DFT results

Task: estimate the r2SCAN0 result for Zn<sub>3</sub>Mg<sub>3</sub>Se<sub>5</sub>Te (P3m1).
Answer: calculated band gap 2.54 eV

Q: What does hybrid DFT (HSE06) give for Ti<sub>2</sub>MoC<sub>2</sub>Si (P3m1)?
A: The calculated band gap is 0.00 eV.

Task: estimate the hybrid DFT (HSE06) result for HfTa<sub>2</sub>N (P4/nmm) (at a pressure of 2 GPa).
Answer: calculated band gap 0.00 eV

Task: estimate the GW (G0W0@r2SCAN) result for In<sub>2</sub>AlGaAs<sub>2</sub>Sb<sub>2</sub> (Pm) (under biaxial strain of -1.5% in the (001) plane).
Answer: calculated band gap 0.56 eV